Calculated properties

Crystal & Space group & Case & Method & Relative spectral weight of the magnetic ions at the poorer edge of that gap [%] \\
\hline
wolframite nickel tungsten oxide & - & - & PBEsol+DMFT at 600 K & 4 \\
Zn$_2$VO$_4$ & Imma, #74 & - & PBEsol+DMFT at 600 K & 0.00 \\
ZnCoSi$_2$O$_6$ & C2/c, #15 & - & PBEsol+DMFT at 600 K & 0.00 \\
GdBi$_3$Fe$_4$O$_{12}$ & Pm, #6 & - & PBEsol+DMFT at 600 K & 40 \\
Cs$_4$Ni$_3$F$_{10}$ & Cmce, #64 & - & r2SCAN+DMFT at 600 K & 77 \\
pyrochlore gadolinium ruthenate & - & - & r2SCAN+DMFT at 600 K & 0.00 \\
SrCaCu(PO4)2 & Cm & double counting: following, bands: pbesol, kelvin: 600 & PBEsol+DMFT at 600 K & 44 \\